Simulation summary

compound & functional & remark & E$_{form}$ using solid Mo and CH$_4$, HCl and H$_2$ gases as references [eV] \\
\hline
Mo(C2H4)Cp2Cl adsorbed on Mo(110) & rev-vdW-DF2 & this method missed its lab check; some starts fell apart, so it may be short-lived & 6.98 \\